Simulation summary

Task: estimate the DFT-r2SCAN result for O interstitial near the amorphous HfO₂/amorphous SiO₂ interface (amorphous HfO₂ side of interface 2, depth 2.1 Å, bound to 1 Hf and 1 Si in the 0 charge state, 2 Hf and 1 Si in the -2 state) (remark: one site in one model; shallow levels aren't counted; the defect moves or rebonds away from this site; its depth differs with its charge).
Answer: thermodynamically stable charge state with EF at the valence band maximum of amorphous HfO₂ 0.00 e and stable charge state with the Fermi level at the conduction band minimum of a-HfO₂ -2 e